1. tetragonal PbTiO3 (P4mm), +2.4% shear strain between [100] and [001]: r2SCAN average nearest-neighbor distance 1.987 Å, shortest O–neighbor distance in the first coordination shell 1.762 Å, largest O–ligand distance in the first coordination shell 2.001 Å